Calculated properties

Crystal, Symmetry, Case, Functional, Remark, Result
a-SiO2 on (010)-oriented β-Ga2O3, -, Ga atom (bonded to 6 O at 1.82 to 2.18 Å; 2.2 Å into the β-Ga2O3 from the interface) in a stack, PBEsol ΔSCF on HSE06 geometries, atoms' shifts narrowly missed their lab check; one small model of the interface, core-level Ga 2p binding-energy shift (relative to the mean line inside the β-Ga2O3) 0.06 eV; initial-state part of the Ga 2p shift (relative to the mean line inside the β-Ga2O3) -0.16 eV; final-state (screening) part of the Ga 2p shift (relative to the mean line inside the β-Ga2O3) 0.22 eV
gas-phase dissociative electron attachment e⁻ + GaMe2(CF3) → GaMe(CF3) + CH3⁻, -, -, B2GP-PLYP-D3(BJ)//ωB97X-D3(BJ), not checked against measurements, thermochemical threshold energy at 0 K 3.28 eV
"aqueous conversion of [Bi(C3H4N2)(H2O)7]³⁺ (dodecahedral, singlet, ligand bound by 1 ring N, protonated at ring N) to [Bi(C3H4N2)(H2O)6]³⁺ (pentagonal bipyramidal, singlet, ligand bound by 1 ring N, protonated at ring N)", -, "balanced by liquid water; ligand, in any protonation state: imidazole", PBE0-D3(BJ)/SMD//B3LYP-D4 with no outer waters, not checked against measurements, standard Gibbs energy change at 25 °C 5.4 kJ/mol
polar o-HfO2 with 3.12% of the cations replaced by Ba and 1.56% of the O sites left vacant as compensation, -, "(001) film, -1% epitaxial strain, one Hf31BaO63 SQS supercell", DFT (r2SCAN), not checked against measurements, mean static permittivity (at fixed strain) 21.0; static permittivity normal to the film (at fixed strain) 22.3; mean optical permittivity 4.70; static permittivity along the long axis a (at fixed strain) 19.0; static permittivity along b (at fixed strain) 21.8; static permittivity along the polar axis c (at fixed strain) 22.3
LiNbO3, R3c, "LiNbO3-type structure, in shear on (0001) along [1-100], other stresses relaxed", DFT-PBEsol, -, true shear stress (at 15.8% shear strain) 6.06 GPa; true shear stress (at 17.5% shear strain) 5.76 GPa
α-quartz SiO2, P3221, "Be on Si's site, charge -2, atom: O with 1 Si at 1.55 Å and 1 Be at 1.64 Å, 1.6 Å from the defect", r2SCAN ΔSCF, such values missed their lab check, core-level O 1s binding-energy shift (relative to the perfect crystal) -4.37 eV; initial-state part of the O 1s shift (relative to the perfect crystal) -4.11 eV; final-state (screening) part of the O 1s shift (relative to the perfect crystal) -0.26 eV
non-crystalline Ga-Zn oxide of metal composition Ga:Zn = 1:2, -, "O atom (bonded to 1 Ga and 3 Zn; 2.86 Å from the defect) at interstitial H (charge -1; as H on metal; nearest metals Zn at 1.6 Å, Zn at 1.7 Å, Zn at 2.9 Å, Ga at 3.0 Å and Zn at 3.2 Å)", DFT (r2SCAN), "not checked against measurements; a learned potential made the glass; usually not the lowest form at this charge; without the cell's charged background, about 0.2 eV higher per unit of positive charge; with the core hole its sign may differ", initial-state O 1s binding-energy shift (relative to its element's mean in the defect-free film) 0.48 eV; initial-state O 1s binding-energy shift (relative to the same atom without the defect) -0.20 eV
the reaction Ir(cyclo[C(CH2)CHCHCHCH])(chd)* → Ir(chd)* + cyclo[C(CH2)CHCHCHCH]* on Ir(211), -, "chd: 1,3-cyclohexadiene", RPBE//rev-vdW-DF2, this method puts whole depositions too far uphill; a pose with a barely broken bond is lower, reaction energy (each species adsorbed separately) -0.92 eV